Simulation summary

## 4H-SiC (P63mc) doped with vanadium to 1.3×10²¹ cm⁻³ (2.78% of the carbon sites), periodic array of neutral dopants, site beside 4 Si (hexagonal), at the undoped r2SCAN lattice, site symmetry m, no spin-orbit coupling
r2SCAN results
remark: not checked against measurements; another form is close in energy, and other methods may prefer it
calculated centroid of the lowest minority-spin in-gap impurity band above the VBM: 0.58 eV
calculated bottom of the lowest-lying minority-spin impurity band within the bandgap, relative to the VBM: 0.48 eV
calculated lowest minority-spin in-gap IB top above the VBM: 0.64 eV
electron filling of the lowest-energy minority-spin impurity band in the bandgap: 100 %
V-projected weight of the lowest spin-minority gap impurity band: 44 %
weight of the lowest minority-spin in-gap impurity band on the atoms neighboring V: 23 %